| compound | case | functional | remark | minimum Nb–Nb distance within the cluster [angstrom] | distance to the nearest surface Si atom [angstrom] | cluster net charge from Bader analysis [e] | cluster-projected net spin moment, Hirshfeld scheme [μB] | adhesion energy of the cluster to the support, without cluster relaxation energy (positive = attractive) [eV] |
|---|---|---|---|---|---|---|---|---|
| Nb_4 cluster on clean Si-Co-Si-trilayer-terminated CoSi2(111) | most stable isomer lying flat on the surface | r2SCAN+rVV10 | the flat form isn't level | 2.30 | 2.41 | 2.53 | 0.0 | 18.94 |